Simulation summary

Mg2NiAu3 in R-3m
functional: EAM (force field)
single-crystal elastic constant C44: 32.06 GPa
VRH Poisson's ratio: 0.357
polycrystalline longitudinal sound velocity: 3.819 km s⁻¹
vt (polycrystal): 1.800 km s⁻¹
θD from elastic constants: 231.5 K

Sr2PdH4 in I4/mmm
functional: PET-MAD-S 1.6 (machine-learned potential)
single-crystal elastic constant C44: 12.92 GPa
VRH Poisson's ratio: 0.263
polycrystalline longitudinal sound velocity: 3.808 km s⁻¹
vt (polycrystal): 2.160 km s⁻¹
θD from elastic constants: 291.0 K

Mg3Mn2HgTe6 in P3m1
functional: GGA-PBEsol
remark: not the ground state
single-crystal elastic constant C44: 9.43 GPa
maximum spin magnetic moment on a single atom: 4.401 μ_B
VRH Poisson's ratio: 0.371
polycrystalline longitudinal sound velocity: 3.338 km s⁻¹
vt (polycrystal): 1.513 km s⁻¹
θD from elastic constants: 159.1 K

Ga7P6As in R3m
functional: PET-MAD-S 1.6 (machine-learned potential)
single-crystal elastic constant C44: 42.15 GPa
VRH Poisson's ratio: 0.240
empirically estimated Vickers hardness: 7.200 GPa
polycrystalline longitudinal sound velocity: 5.679 km s⁻¹
vt (polycrystal): 3.323 km s⁻¹
θD from elastic constants: 400.4 K

Cd2MgS2Te in P3m1
functional: PET-OMat-S (machine-learned potential)
single-crystal elastic constant C44: 11.08 GPa
VRH Poisson's ratio: 0.356
polycrystalline longitudinal sound velocity: 3.839 km s⁻¹
vt (polycrystal): 1.814 km s⁻¹
θD from elastic constants: 199.3 K

SnSiGe2 in P-4m2
functional: GGA-PBEsol
single-crystal elastic constant C44: 48.45 GPa
VRH Poisson's ratio: 0.242
empirically estimated Vickers hardness: 5.991 GPa
polycrystalline longitudinal sound velocity: 4.865 km s⁻¹
vt (polycrystal): 2.839 km s⁻¹
θD from elastic constants: 322.2 K

MgCdZnSe3 in R3m
functional: PET-OMAD-S (machine-learned potential)
single-crystal elastic constant C44: 13.90 GPa
VRH Poisson's ratio: 0.354
polycrystalline longitudinal sound velocity: 3.947 km s⁻¹
vt (polycrystal): 1.874 km s⁻¹
θD from elastic constants: 213.2 K

InGa4As5 in R3m
functional: PET-OMat-S (machine-learned potential)
single-crystal elastic constant C44: 29.84 GPa
VRH Poisson's ratio: 0.251
empirically estimated Vickers hardness: 5.031 GPa
polycrystalline longitudinal sound velocity: 4.430 km s⁻¹
vt (polycrystal): 2.555 km s⁻¹
θD from elastic constants: 288.8 K

CaSb2HfO6 in R3
functional: MACE-MPA-0 (machine-learned potential)
single-crystal elastic constant C44: 16.38 GPa
VRH Poisson's ratio: 0.284
polycrystalline longitudinal sound velocity: 3.827 km s⁻¹
vt (polycrystal): 2.100 km s⁻¹
θD from elastic constants: 271.6 K

VNi2Si2 in I4/mmm
functional: HSE
single-crystal elastic constant C44: 72.31 GPa
maximum spin magnetic moment on a single atom: 1.368 μ_B

tantalum tetratelluride (TaTe4) in P4/mcc
functional: PET-OMAD-S (machine-learned potential)
single-crystal elastic constant C44: 12.35 GPa
VRH Poisson's ratio: 0.236
polycrystalline longitudinal sound velocity: 2.812 km s⁻¹
vt (polycrystal): 1.652 km s⁻¹
θD from elastic constants: 177.8 K

In2AlP2As in P3m1
functional: PET-MAD-S 1.6 (machine-learned potential)
single-crystal elastic constant C44: 28.48 GPa
VRH Poisson's ratio: 0.288
empirically estimated Vickers hardness: 4.903 GPa
polycrystalline longitudinal sound velocity: 4.980 km s⁻¹
vt (polycrystal): 2.718 km s⁻¹
θD from elastic constants: 309.6 K

CdAu2Al in P4/mmm
functional: MACE-MPA-0 (machine-learned potential)
remark: doubtful: it relaxed to a cell whose proportions differ from the given one's by over 8%
single-crystal elastic constant C44: 29.59 GPa
VRH Poisson's ratio: 0.449
polycrystalline longitudinal sound velocity: 3.069 km s⁻¹
vt (polycrystal): 0.936 km s⁻¹
θD from elastic constants: 121.0 K

Rh3Sn in Pm-3m
functional: HSE
single-crystal elastic constant C44: 123.0 GPa
VRH Poisson's ratio: 0.346
polycrystalline longitudinal sound velocity: 5.314 km s⁻¹
vt (polycrystal): 2.581 km s⁻¹
θD from elastic constants: 350.9 K

Zr4V4SiGe3 in I4mm
functional: PET-MAD-S 1.6 (machine-learned potential)
single-crystal elastic constant C44: 83.47 GPa
VRH Poisson's ratio: 0.332
polycrystalline longitudinal sound velocity: 5.507 km s⁻¹
vt (polycrystal): 2.763 km s⁻¹
θD from elastic constants: 360.1 K

Cs2SiH6 in Fm-3m
functional: AM05
single-crystal elastic constant C44: 8.63 GPa
VRH Poisson's ratio: 0.253
polycrystalline longitudinal sound velocity: 2.878 km s⁻¹
vt (polycrystal): 1.655 km s⁻¹
θD from elastic constants: 213.2 K